Calculated properties

crystal & space group & system & functional & remark & result \\
\hline
Ga$_3$ZrO$_6$ & P2$_1$/c & - & r²SCAN & - & crystal density 5.88 g/cm3; energy above the convex hull of competing phases 51 meV per atom; cohesive energy per atom 5.59 eV per atom \\
TaCo$_3$CuAs$_4$ & R3m & - & r²SCAN+rVV10 & - & net spin moment 0.0 μ_B/atom \\
KTlBr4 & Pnma & - & r²SCAN+rVV10 & - & formation enthalpy -1.0 eV per atom \\
Al$_2$RhSe$_5$ & P2$_1$/m & - & r²SCAN+rVV10 & - & formation enthalpy -0.8 eV per atom \\
Zn3PtO5 & C2/m & - & r²SCAN & - & crystal density 8.00 g/cm3; energy above the convex hull of competing phases 88 meV per atom; cohesive energy per atom 3.93 eV per atom \\
BaSrRuNbO6 & F-43m & - & r²SCAN & - & formation enthalpy -2.7 eV per atom \\
Hg3Bi2P4 & P1 & - & r²SCAN+rVV10 & - & net spin moment 0.0 μ_B/atom \\
Zn$_2$ZrS$_4$ & P$\bar{3}$1m & - & r²SCAN+rVV10 & - & formation enthalpy -1.2 eV per atom \\
Hg3BeS4 & P1 & - & r²SCAN+rVV10 & - & volume per atom 21 Å3/atom \\
Li$_3$Ni$_2$RuO$_6$ & C2 & - & r²SCAN+U & - & B$_0$ 137 GPa \\
Nb$_2$Mn$_3$Ge & P6$_3$/mmc & - & r²SCAN & - & net spin moment 0.0 μ_B/atom \\
BeCN$_2$ & I$\bar{4}$m2 & - & diffusion Monte Carlo on cohesion (with LDA's fixed nodes, against r²SCAN) & - & DMC correction to the cohesive energy -0.13 eV per atom \\
Bi$_2$S$_6$O$_{21}$ & P$\bar{1}$ & - & HSE & - & calculated min. direct gap 6.06 eV \\
NiBe3O & P-4m2 & - & r²SCAN & - & volume per atom 8 Å3/atom \\
Bi$_3$Os$_3$O$_{11}$ & Pn$\bar{3}$ & - & GGA-PBEsol & the magnetic order is undecided & maximum local moment m$_{max}$ 0.10 μB; μ_0M_s 0.03 T; unsigned degree of spin polarisation at E$_F$ 28 %; energy of the lowest non-ferromagnetic order relative to the ferromagnetic state 0.0 meV per magnetic atom \\
Al$_2$GeSb$_2$ & Pmm2 & - & r²SCAN+rVV10 & - & crystal density 4.41 g/cm3; energy above the convex hull of competing phases 29 meV per atom; cohesive energy per atom 3.59 eV per atom; DOS at the Fermi level 0.04 per eV per atom \\
Nb4Mo9N14 & P63/m & - & r²SCAN & - & formation enthalpy -0.8 eV per atom \\
GaGeRuO$_6$ & P4$_2$nm & - & r²SCAN & - & maximum local moment m$_{max}$ 1.54 μB; μ_0M_s 0.00 T; energy of the lowest non-ferromagnetic order relative to the ferromagnetic state -24 meV per magnetic atom \\
Ti$_3$RuGa$_2$Ge$_3$ & P2$_1$ & - & r²SCAN & the magnetic order is undecided & net spin moment 0.0 μ_B/atom \\
TiTaNb4Mn9Sn5 & I-4 & double counting: fixed, bands: r2scan, kelvin: 600 & r²SCAN+DMFT at 600 K with a fixed double counting, paramagnetic & - & energy gap from paramagnetic DMFT 0.0 eV; largest long-lived local moment along one axis in paramagnetic DMFT 0.98 μB; largest DMFT instantaneous on-site magnetic moment (z component) 2.26 μB \\
Cu$_3$As$_2$ & C2/m & - & r²SCAN+rVV10 & - & crystal density 7.15 g/cm3; energy above the convex hull of competing phases 13 meV per atom; cohesive energy per atom 3.69 eV per atom; DOS at the Fermi level 0.24 per eV per atom \\
CuMg2InTe4 & I-42m & - & HSE & - & calculated min. direct gap 1.75 eV \\
Cu$_2$Ti$_2$O$_5$ & P$\bar{1}$ & - & r²SCAN & - & volume per atom 12 Å3/atom \\
In$_5$As$_4$P & R3m & - & r²SCAN+rVV10 & - & formation enthalpy -0.4 eV per atom \\